First-principles data

Crystal  Symmetry  Method  Theoretical Eg^dir − Eg (TASK) [eV]
YRbCsF₅  C222₁, orthorhombic  TASK  0.02
stetindite (cerium(IV) silicate)  -  TASK  0.04
silver tetrabromomercurate (Ag₂HgBr₄)  I4̄, tetragonal  TASK  0.00
VCdAgO₄  Cc, monoclinic  TASK  0.07
lithium zinc bromide (Li₂ZnBr₄)  Pmn2₁, orthorhombic  TASK  0.00
SrCs₂Br₄  I4̄2d, tetragonal  TASK  0.00
HfLiCsSe₃  Cmcm, orthorhombic  TASK  0.13
defect chalcopyrite HgGa2S4  I-4  TASK  0.00